r2SCAN predicts that the (111) half-Heusler HfRhSb surface (F-43m) (Hf-terminated, with Rh beneath, from the bulk band edges) has an ionization potential (IP) of 3.82 eV.
r2SCAN+U predicts that the (01-15) Al3FeO8Zn2 surface (R-3m) (terminated by a half-occupied layer of Al, with 2 O beneath, from the bulk band edges) has an ionization potential (IP) of 6.70 eV.
r2SCAN+U predicts that the (311) surface of cadmium ferrite (CdFe2O4) (terminated by a half-occupied layer of O, with Fe beneath, from the bulk band edges) has an ionization potential (IP) of 6.59 eV.
HSE06 gives the (001) CuMg2O3 surface (C2/m) (Mg-terminated, with O beneath, from the bulk band edges) an ionization potential (IP) of 4.91 eV.
HSE06 gives the (10-11) surface of CaGa2As2 (P63/mmc) (ending in half a plane of CaGa2 over Ga, from the bulk band edges) an ionization potential (IP) of 3.35 eV.
r2SCAN+rVV10 predicts that the (100) surface of Bi2OSe2 (P4/nmm) (ending in Bi2OSe2 over Bi2OSe2, from the bulk band edges) has an ionization potential (IP) of 5.11 eV.
r2SCAN gives the (110) Ba3CF7O3Sc surface (Cmcm) (Ba-terminated, with 3 F beneath, from the bulk band edges) an ionization potential (IP) of 5.73 eV.
HSE06 predicts that the (010) surface of BaZrSi2O7 (P21/c) (ending in Zr over Ba, from the bulk band edges) has an ionization potential (IP) of 6.04 eV.
r2SCAN gives the (11-1) surface of Cu2Al2TeS3 (C2) (ending in CuAlTeS over Al, from the bulk band edges) an ionization potential (IP) of 5.38 eV.
r2SCAN+rVV10 predicts that the (001) monoclinic As2Te3 surface (As-terminated, with Te beneath, from the bulk band edges) has an ionization potential (IP) of 4.81 eV.
r2SCAN predicts that the (11-20) CrCuSe2 surface (R3m) (CrCuSe2-terminated, with CrCuSe2 beneath, from the bulk band edges) has an ionization potential (IP) of 5.09 eV.
r2SCAN+rVV10 gives the (011) CuLaSeTe surface (P2_1/c) (Cu-terminated, with Te beneath, from the bulk band edges) an ionization potential (IP) of 4.48 eV.
HSE06 predicts that the (010) surface of MgCd3Te4 (Amm2) (ending in MgCdTe2 over Cd2Te2, from the bulk band edges) has an ionization potential (IP) of 5.85 eV.
r2SCAN gives the (100) Cr2O16P5 surface (P2/c) (terminated by a half-occupied layer of O, with a half-occupied layer of O and O beneath, from the bulk band edges) an ionization potential (IP) of 8.06 eV.
HSE06 predicts that the (011) AgBaSScSe2 surface (Cmcm) (Ag-terminated, with SeS beneath, from the bulk band edges) has an ionization potential (IP) of 5.35 eV.
HSE06 gives the (101) MgMoO6Sr2 surface (I4/m) (terminated by a half-occupied layer of Mg, with O beneath, from the bulk band edges) an ionization potential (IP) of 5.24 eV.
HSE06 gives the (001) O5PSnV surface (P-1) (terminated by a half-occupied layer of SnO, with SnO beneath, from the bulk band edges) an ionization potential (IP) of 4.99 eV.
r2SCAN+U+rVV10 gives the (001) F3InMn surface (P-1) (In-terminated, with F beneath, from the bulk band edges) an ionization potential (IP) of 4.54 eV.
r2SCAN gives the (111) Ca3F8Sr surface (Pm-3m) (terminated by 4 F, with SrCa3 beneath, from the bulk band edges) an ionization potential (IP) of 8.46 eV.
HSE06 gives the (10-1) BiMnO5P surface (P2_1/c) (O-terminated, with O, O and BiMn beneath, from the bulk band edges) an ionization potential (IP) of 6.17 eV.
r2SCAN predicts that the (110) pyroxene CaGe2O6Zn surface (O-terminated, with ZnO beneath, from the bulk band edges) has an ionization potential (IP) of 7.61 eV.
HSE06 gives the (001) surface of CoGeTe (Pbca) (ending in Te over Co, from the bulk band edges) an ionization potential (IP) of 5.14 eV.
r2SCAN+rVV10 gives the (110) AsBi3S6 surface (Cmc2_1) (S-terminated, with Bi beneath, from the bulk band edges) an ionization potential (IP) of 5.68 eV.
HSE06 predicts that the (11-20) 24R-CSi surface (R3m) (CSi-terminated, with CSi beneath, from the bulk band edges) has an ionization potential (IP) of 6.51 eV. Experimentally, CSi (phase not stated) has an ionisation energy of 6.46 eV (p-type; sum of electron affinity and band gap).